Calculated properties

crystal & space group & case & method & result \\
\hline
IrIn$_{5}$ (100) & I4/mcm & 10.6 Å thick layer & r²SCAN & density of states N(E) averaged over approximately E$_{F}$ ± 0.2 eV 0.465 states/eV per atom \\
wolframite indium orthoniobate & - & Ge substitutional on Nb (GeNb), substituted fraction x = 1/4 & PBEsol & substitution energy 6.04 eV \\